Crystal; Space group; Case; lab value; Method; Energy of formation [eV/atom]
Zn₂HfO₄; #7; -; -; r²SCAN; -2.52
Ti11Mn8SnH8; C2/m; -; -; r²SCAN; -0.29
scandium aluminate; #148; -; -; r²SCAN; -3.51
YCu3Ge2; I4/mmm; -; -; r²SCAN; -0.45
AgNbO₄; #2; -; -; r²SCAN; -1.67
Ca5CAs2; P21; -; -; r²SCAN; -0.90
Fe2PdS4; Cm; -; -; r²SCAN+rVV10; -0.41
KMn₄IrAs₂; #123; -; -; r²SCAN; -0.43
Fe₉In₃O₁₆; #1; -; -; r²SCAN+U; -1.67
SrTi₃Ag₅; #139; -; -; r²SCAN; -0.07
ZnScNb2N5; R3m; -; -; r²SCAN; -1.00
AlB2-type chromium diboride; #191; ISPIN = 1; CrB2 (hexagonal, P6/mmm): formation enthalpy -125.5 kJ/mol (298 K); r²SCAN; -0.22
Ni₂BeSi₂; #164; -; -; r²SCAN; -0.47
Sr₂Cu₂IrO₅; #10; -; -; r²SCAN; -1.39
Mg₃Co₄Ge₃; #139; -; -; r²SCAN; -0.13
Bi₂IrO₅; #12; -; -; r²SCAN+rVV10; -1.13
Sc₂TcO₅; #15; -; -; r²SCAN; -3.00
Li₂FeCuAs₂; #160; -; -; r²SCAN; -0.35
CrTa11N12; P-62m; -; -; r²SCAN; -1.28
Ti3Ru2Ir3Si2O20; Cmm2; -; -; r²SCAN+U; -2.13
MgCd₂IrO₆; #14; -; -; HSE06; -1.19
β-gallium oxide; #12; -; formation enthalpy -1080 kJ/mol, or -2.24 eV/atom (298 K); r²SCAN; -2.09
Ag2IrGa; P4mm; -; -; r²SCAN; -0.20
CrIr₂O₇; #65; -; -; r²SCAN+rVV10; -1.25